| Crystal | Functional | Remark | Result |
|---|---|---|---|
| rhombohedral MoS2 (0001) deposited on monoclinic SrAl4O7 (110) | r2SCAN+rVV10 | - | work of separation 0.433 J/m²; shortest distance across 2.56 Å; interface dipole -0.190 eV |
| hexagonal WS2 (0001) deposited on trigonal GaAsO4 (0001) | r2SCAN+rVV10 | - | work of separation 0.301 J/m²; shortest distance across 2.80 Å; interface dipole -0.469 eV |
| cubic ScAl3 (100) deposited on cubic Al (100), coincidence cell 3 | r2SCAN+rVV10 | - | work of separation 2.34 J/m²; shortest distance across 2.73 Å; contact potential -0.523 eV |
| tetragonal Pt2Si (101) deposited on orthorhombic Ba2ZnBi2 (110) | r2SCAN+rVV10 | this method failed a lab check: work of separation | work of separation 1.17 J/m² |
| P41212 Ti5Si4(101) on R-3c AlF3(01-12) | r2SCAN+rVV10 | this method failed a lab check: work of separation | work of separation 1.14 J/m² |
| orthorhombic IrSi (010) deposited on cubic ScF3 (110) | r2SCAN+rVV10 | this method failed a lab check: work of separation | work of separation 0.935 J/m² |
| tetragonal Sn (100) deposited on hexagonal V2AlC (0001), coincidence cell 4 | r2SCAN+rVV10 | - | work of separation 3.49 J/m²; shortest distance across 2.64 Å; contact potential -0.594 eV |
| Ccce AuSn4(010) on Im-3m W(100) | r2SCAN+rVV10 | - | work of separation 2.92 J/m²; shortest distance across 2.78 Å; contact potential -0.237 eV |
| Pmc21 AlInN2(010) [wurtzite (10-10)] on Pmn21 Ag3AsS4(110) | r2SCAN+rVV10 | - | work of separation 1.09 J/m²; shortest distance across 2.14 Å; interface dipole -0.424 eV |
| trigonal SrZn2As2 (0001) deposited on cubic ZnS (110) | r2SCAN+rVV10 | - | work of separation 0.639 J/m²; shortest distance across 2.35 Å; interface dipole -0.498 eV |
| orthorhombic BaZnF4 (110) deposited on trigonal Si3N4 (10-10) | r2SCAN+rVV10 | - | work of separation 2.39 J/m²; shortest distance across 1.64 Å; interface dipole -1.55 eV |
| tetragonal TaO2 (100) deposited on rhombohedral Bi2Te3 (0001) | r2SCAN+rVV10 | this method failed a lab check: work of separation | work of separation 0.217 J/m² |